{"formula": "AlTaV", "sg": "No. 74", "xc": "optB86b-vdW", "density of states within about 0.4 eV of the Fermi energy [states/eV per atom]": 0.840}
{"formula": "RbSc2Cl7", "sg": "Cmmm", "case": "+3% biaxial strain in the (001) plane, other dimensions held", "xc": "evGW@r2SCAN", "theoretical VBM–CBM gap [eV]": 6.67}
{"formula": "MoSe2TaTe2", "sg": "No. 156", "xc": "HSE06", "density of states within about 0.2 eV of the Fermi energy [states/eV per atom]": 0.377}
{"formula": "Pd4Al7In", "sg": "P-43m", "xc": "PBEsol", "volume [Å³ per atom]": 17.6}
{"formula": "H4K4PdPt", "sg": "No. 65", "xc": "mBEEF", "theoretical lowest direct band-gap energy E_dir [eV]": 1.332}
{"formula": "Cd2Hg3S5", "sg": "R3m", "xc": "PBEsol", "volume [Å³ per atom]": 25.1}
{"formula": "AlScSn", "sg": "No. 139", "xc": "r2SCAN+rVV10", "density of states within about 0.2 eV of the Fermi energy [states/eV per atom]": 0.419}
{"formula": "Cs2O4PbZn2", "sg": "No. 12", "xc": "r2SCAN", "volume [Å³ per atom]": 18.9}